Within r2SCAN, Fe3 Ru1 Zr4 (P4/mmm) (remark: With all its spins parallel, the crystal lies 14 meV per spin above this order in r2SCAN, which is far less than in the model. So its spins don't follow the model, and none of these values can be relied on) is found to have a Neel temperature of 529 K, a mean field temperature of 708 K, a Curie Weiss temperature of 381 K and a magnon bandwidth of 383 meV.

Within r²SCAN+rVV10 with HSE06 band edges, the niobium carbide (100)/monolayer bismuth oxychloride junction (remark: this method failed a lab check: a barrier's change between two contacts, against spectra) is found to have an electron barrier of -0.541 eV.

When CuAlS2 (I-42d) is measured, the band gap is 3.5 eV (chalcopyrite, direct). chalcopyrite CuAlS2 (I-42d) (on the r2SCAN structure) was studied in G0W0@HSE06, where its computed least direct gap equals 3.71 eV.

Cl2 Cs2 F4 Se1 (I4/mmm) was studied in r²SCAN+rVV10 shifted to the HSE06 gap, where its Abbe number equals 11.

Ca1 La2 Pd1 Pt2 Sn3 (Amm2) was studied in r2SCAN, where its highest NQR line (Pd) equals 5.69 MHz.

Within r2SCAN, Co3 Si1 (Pm-3m) is found to have a mean spins with what they induce (Co) of 1.5 μB.

The Gd$_{\mathrm{La}}$ defect in La4 O7 Se3 Si2 (I4$_{1}$/amd) (Wyckoff site 16g, x = 0.17, y = 0.42, z = 0.88, growth conditions minimizing the defect's E$_{form}$) was studied in r²SCAN with HSE06 band edges, where its formation energy with Fermi level in mid gap equals 0.13 eV.

The 193Ir Mössbauer spectrum of IrAsSe (Pca21) was studied in r2SCAN, where its quadrupole splitting (Ir) equals -0.93 mm/s, its field gradient Vzz (Ir) equals -6.01 ×10²¹ V/m² and its field gradient's asymmetry (Ir) equals 0.22.

Ag1 Br1 O4 Tc1 (C2/m) was studied in r²SCAN shifted to the HSE06 gap, where its refractive index at 589 nm equals 2.94.

Within r²SCAN+rVV10 shifted to the HSE06 gap, C$_{34}$H$_{44}$ (P-1) is found to have a direct absorption at 589 nm of 4.9 per μm.

Au1 Pd1 Pt1 V1 (P4mm) was studied in r²SCAN + spin-orbit coupling, where its magnetic anisotropy constant equals 0.66 MJ/m³ and its magnetic anisotropy energy equals 0.25 meV per magnetic atom.

Within r2SCAN, the a-Ca$_{0.9}$Pr$_{0.1}$O$_{1.05}$/gallium nitride insulator-semiconductor interface (remark: a learned potential made the glass) is found to have an insulator density of 3.414 g/cm³ and an insulator's optical permittivity of 3.483.

Y2MnAg (P4/mmm) was studied in r²SCAN + spin-orbit coupling, where its magnetic anisotropy constant equals -0.17 MJ/m³ and its magnetic anisotropy energy equals -0.10 meV per magnetic atom.

Within r²SCAN+rVV10, Cmcm Pd3S(001) on I222 Ag2BaSnS4(100) (remark: this method failed a lab check: work of separation) is found to have a work of separation of 1.04 J/m².

Within r²SCAN + spin-orbit coupling, Co6 Fe5 Ge1 (Immm) is found to have a magnetic anisotropy constant of 0.14 MJ/m³, a magnetic anisotropy energy of 0.011 meV per magnetic atom, a magnetic anisotropy field of 0.16 T, a magnetic hardness parameter of 0.19 and a bound on the energy product of 257 kJ/m³.

Within r2SCAN, Ba1 Sr2 Zn2 (C2/m) is found to have a spin polarisation of current of -7 %.